{"compound": "Ga5N2Sb3", "space_group": "R3m", "method": "r2SCAN", "density of states within about 0.2 eV of the Fermi level [states/eV per atom]": 0.162}
{"compound": "CrRh2", "space_group": "P63/mmc", "system": "(11-20) plane strained biaxially by +1%", "method": "PBEsol", "density of states within about 0.2 eV of the Fermi level [states/eV per atom]": 0.808, "energy relative to the unstrained cell [meV/atom]": 4.594, "mean in-plane stress, positive in tension [GPa]": 5.691}